Computed values

MACE-MPA-0 (machine-learned potential) predicts that Si3GeN4O2 (P1) has a volume per atom of 12.7 Å^3/atom.

DFT (PBEsol) predicts that the (11-20) surface of WC-type NbN (P-6m2) (5.9 Å film) has a surface formation energy of 3.17 J/m2.

DFT (PBEsol) gives a NbMnP(010) slab (Pnma) (film 3.6 angstroms in thickness) a mean density of states in a window of roughly ±0.2 eV centred on E_F of 0.866 states/eV per atom, a spin polarisation near the Fermi level of 9.03 % and a largest on-site spin moment of 1.530 Bohr magnetons.

DFT (PBE) gives the (001) surface of AgAsO2 (C2) (6.3 Å film) an electron affinity (EA) of 2.79 eV.

r2SCAN meta-GGA gives β-quartz GeO2 (P6222) a formation enthalpy of -1.68 eV/atom. In experiments on GeO2 (phase not stated), the formation enthalpy is -580 kJ/mol (298 K).

DFT (PBE) gives a NbMn(010) slab (Cmmm) (film 4.5 angstroms in thickness) a work function Φ of 4.36 eV.

PET-MAD-S 1.6 (machine-learned potential) predicts that a neutral vacancy on the nitrogen sublattice (next to 4 Hf, 1 Nb and 1 Zr) in Hf2ZrNbN4 (Cmmm) (32-atom cell, μ_i = μ_i(pure element)) has an energy of formation of 2.68 eV.

DFT-LDA predicts that a neutral vacancy on the carbon sublattice (site 5 of 6) in MoSi2C3 (P3m1) (48-atom cell, μ_i = μ_i(pure element)) (remark: doubtful: it includes the strain energy of another functional's geometry) has an energy of formation of 0.51 eV.

DFT (PBE) gives the (10-10) surface of Tl4V2O7 (thallium pyrovanadate) (P-3m1) (film 10.5 angstroms in thickness) an avg. NN distance r_NN of 1.986 angstrom, a height difference between the highest and lowest nuclei in the film of 8.530 angstrom and a separation of the closest pair of atoms of 1.638 angstrom.

DFT-LDA gives a sheet of tetradymite (Bi2Te2S) (R-3m) (2 layers) an electron affinity (EA) of 4.76 eV.

rSCAN predicts that a nanosheet of PbPTe3 (R-3) (2L) has an electron affinity (EA) of 4.12 eV.

DFT (PBE) gives Au3Ag (R-3m) (remark: doubtful) a mean density of states in a window of roughly ±0.4 eV centred on E_F of 0.331 states/eV per atom.

PET-OMat-S (machine-learned potential) predicts that ZnSiCS (R3m) has a single-crystal elastic constant C44 of 70.92 GPa.

DFT (PBEsol) gives a slab cut parallel to the (001) plane of AlN (aluminum nitride) (slab thickness of about 10 Å) a cell parameter a of 2.867 angstrom, an avg. NN distance r_NN of 2.012 angstrom and a vertical distance between the top and bottom atoms of 8.162 angstrom.

DFT (PBE) gives an Ir2Co(100) slab (Immm) (film 6.7 angstroms in thickness) a work function Φ of 4.64 eV.

HSE06@PBE predicts that a (11-20) film of KBiS2 (about 10 Å thick, with Ag for the outermost K) has a theoretical band-gap energy of 1.39 eV.

r2SCAN meta-GGA gives the neutral oxygen self-interstitial in Y2TaNbO8 (C2) (24 atoms/cell) a largest host-atom relaxation distance of 0.591 angstrom.

DFT (PBE) predicts that an ordered Zr0.5Ti0.5N(10-10) slab (R-3m) (film 3.6 angstroms in thickness) (remark: doubtful: it includes the strain energy of another functional's geometry) has a surface formation energy of 2.66 J/m2.

LDA (VWN) gives a face-centered cubic palladium(111) slab (film 8.9 angstroms in thickness) a mean density of states in a window of roughly ±0.2 eV centred on E_F of 2.206 states/eV per atom.

RPBE+D3 gives a Li4Mg2AuGa(11-20) slab (R3m) (film 4.6 angstroms in thickness) a work function Φ of 3.23 eV.

SevenNet-l3i5 (machine-learned potential) gives a NiAs-type nickel(II) telluride(11-20) slab (P63/mmc) (film 7.9 angstroms in thickness) a surface formation energy of 0.40 J/m2.

DFT (PBEsol) gives a neutral Pd vacancy in L12 TiPd3 (Pm-3m) (32-atom cell, Ti-rich) an energy of formation of 1.51 eV.

HSE06@PBE predicts that a polar orthorhombic zirconium dioxide(100) slab (film 10.6 angstroms in thickness) (remark: doubtful: the cells may differ in a second way, such as a distortion that only some of them made, so their differences needn't come from the stated change) has an ionization potential (IP) of 8.32 eV.

PET-OMat-S (machine-learned potential) gives Ta2NbGe3Si3 (C2) (remark: without LO-TO splitting) an ω_max(Γ) of 360 cm^-1.